Simulation summary

formula & space group & system & theory & remark & result \\
\hline
reaction Ir(MeCp)(cod)(g) + 127/8 O2(g) → Ir(s) + 14 CO2(g) + 23/4 H2(g) + 15/4 H2O(g) & - & cod: 1,5-cyclooctadiene & r2SCAN+rVV10//rev-vdW-DF2 & this method missed its lab check, putting depositions too far uphill & ΔE_rxn (electronic) -62.91 eV; reaction free energy at 200 °C with each gas at 1 bar -67.42 eV; reaction free energy at 300 °C with each gas at 1 bar -68.22 eV; reaction free energy at 400 °C with each gas at 1 bar -69.05 eV \\
ZnInGaO4 (zinc indium gallium oxide) & R3m & Hf substituting for Ga (Hf_Ga), ordered cell, q = +1, no phonon-electron scattering, isotropic average & HSE06 (partly with r2SCAN force constants) + T-matrix and Boltzmann transport & the same calculation in r2SCAN missed its lab check on dopants that give free carriers; the defect's scattering is probably a little low; the real, disordered material conducts heat much less well & lattice heat conductivity for 1 × 10¹⁷ defects per cubic centimetre at 300 K 25.4 W/mK; lattice thermal conductivity at 300 K for a defect concentration of 1 × 10¹⁸ cm⁻³ 25.3 W/mK; phonon thermal conductivity at 300 K and a defect density of 1 × 10¹⁹ cm⁻³ 24.9 W/mK; κL at 300 K with 1 × 10²⁰ defects/cm³ 21.5 W/mK; κ_lat(300 K) at a defect concentration of 1×10²¹ cm⁻³ 12.8 W/mK \\